First-principles data

At the PBE0-D3(BJ) on r2SCAN+rVV10 geometries level, the reaction Si-O + HCl → Si-Cl + H-O of one molecule with one Si-O bond in amorphous SiO2 (at one 1.63 Å bond picked for a low transition state, with the attacked Si bonded to 4 O, and the leaving O to 2 Si at an angle of 122° to the bond) (remark: the same calculation in r2SCAN+rVV10 missed its lab check on reaction energies; a learned potential made the glass) shows an E(product) − E(empty glass) − E(free molecule) of 0.40 eV.